DFT results

According to r²SCAN molecular dynamics, the recoil ejection of SiHF from the surface of slab of Si(100)-(2×1) with each dimer atom capped by one H and HF subsequently added at an areal density of 0.8 nm⁻² (6.135 eV center-of-mass recoil of SiHF along the outward normal, with its Si atom 1.34 Å below the highest atom and 2 Si-Si bonds to the substrate, cell area 1.18 nm², T = 0 K, one trajectory) has a rise of the SiHF (at 11.8 fs) of 0.570 Å, a rise of the SiHF (at 22.3 fs) of 1.01 Å, a rise of the SiHF (at 37.3 fs) of 1.50 Å, a rise of the SiHF (at 61.3 fs) of 2.00 Å, a rise of the SiHF (at 106.3 fs) of 2.50 Å and a rise of the SiHF (at 157.3 fs) of 3.01 Å.